DFT results

crystal & space group & case & method & remark & result \\
\hline
ReNb$_{2}$S$_{3}$Se$_{3}$ & Cm & - & r2SCAN+SOC & doubtful: it includes the strain energy of another functional's geometry & formation enthalpy -0.95 eV per atom \\
NbMo5 & Cmmm & - & HSE & - & B$_{0}$ 270 GPa \\
SnCo$_{5}$As$_{2}$ & Immm & - & r²SCAN & - & net magnetization 0.63 μB per atom \\
TlV$_{5}$ & Cmmm & - & HSE & - & formation enthalpy 0.10 eV per atom \\
ordered Hf$_{0.5}$Ti$_{0.5}$Te$_{2}$ & P$\bar{1}$ & - & OFR2 & doubtful: it includes the strain energy of another functional's geometry & formation enthalpy -0.84 eV per atom \\
Ta$_{3}$TiSSe$_{7}$ & Pm & - & optB88-vdW & - & formation enthalpy -0.96 eV per atom \\
NiCr$_{3}$ & Pm$\bar{3}$n & -1% biaxial strain parallel to (001) & r²SCAN & - & reflectance at 589 nm 70.92 %; real refractive index (589 nm) 3.568; extinction coefficient at 589 nm 5.311; real refractive index (193 nm) 0.809; extinction coefficient at 193 nm 2.518 \\
CsPCl$_{6}$ & F$\bar{4}$3m & - & MS-B86bl & doubtful & hole conductivity effective mass (directional harmonic mean) 6.101 mₑ \\
Ge$_{3}$SnSe$_{2}$Te$_{2}$ & P4mm & uniaxially strained by -0.8% along [110] & HSE & - & computed E$_{gap}$ 0.52 eV \\
Sn$_{4}$PbO$_{9}$ & C2 & - & SG4 & - & hole conductivity effective mass (directional harmonic mean) 1.833 mₑ \\
Al$_{3}$CuP$_{2}$Te$_{2}$ & P$\bar{4}$m2 & - & SCAN+rVV10 & - & computed E$_{gap}$ 0.77 eV \\
InCd$_{6}$Sb & I4/mmm & keeping the Au$_{6}$InSb lattice & HSE & - & computed E$_{gap}$ 0.00 eV \\
Sc5Co4Sb & P4/mmm & spins ferromagnetic & DFT-LDA & doubtful: it includes the strain energy of another functional's geometry & formation enthalpy -0.43 eV per atom \\
Pd$_{2}$NpSi$_{2}$ & I4/mmm & - & r²SCAN & not the ground state & DOS within ~0.2 eV of E$_{F}$ 0.721 states/eV per atom; spin polarization ratio near the Fermi energy 14.61 %; largest atomic spin magnetic moment 3.674 Bohr magnetons \\
IrFe$_{4}$ & I4/m & +1.2% biaxial strain parallel to (100) & PET-OMat-S (machine-learned potential) & - & E$_{strain}$ 2.882 meV/atom; half-trace of the in-plane stress tensor (compression negative) 3.047 GPa \\
Ni$_{2}$YP$_{2}$ & P4/nmm & - & DFT-LDA & - & mean atomic volume 13.6 A^3/atom \\